Simulation summary

Compound	Space group	Functional	Result
MnTi3Se6	R-3	DFT-r2SCAN	resistivity × MFP, worst axis 169 ×10⁻¹⁶ Ω m²; transport spin polarisation -94 %
Na2PdIrF8	P-1	r2SCAN shifted to the HSE06 gap	long-wavelength refractive index 1.64; ε∞ 2.68; refractive index at a wavelength of 589 nm 1.70; optical anisotropy Δn in the long-wavelength limit 0.179; birefringence Δn at 589 nm 0.232; direct absorption edge (α = 1 μm⁻¹) 2.32 eV
NaPt(SO4)2	C2/m	DFT-r2SCAN	S–O nearest-neighbor distance 1.44 Å; Pt–O nearest-neighbor distance 2.04 Å; Na–O nearest-neighbor distance 2.35 Å
La3IrIn5	P-62m	DFT-r2SCAN	average volume per atom 26.8 Å³/atom
K3Ce2EuO6	C2/m	r2SCAN+U	avg. Bader charge (K) 0.81 e; avg. Bader charge (Ce) 2.11 e; avg. Bader charge (Eu) 1.79 e; avg. Bader charge (O) -1.41 e
Zr6AuSb2	P-62m	DFT-r2SCAN	reflectivity for light of wavelength 450 nm 49 %; reflectivity for light of wavelength 550 nm 52 %; reflectivity for light of wavelength 633 nm 53 %; reflectivity for light of wavelength 650 nm 53 %
Sr2Pd3Al9	C2/c	DFT-r2SCAN	electronic DOS at the Fermi energy 0.18 per eV per atom
VRh4Pt2	C2/m	DFT-r2SCAN	compression modulus 275 GPa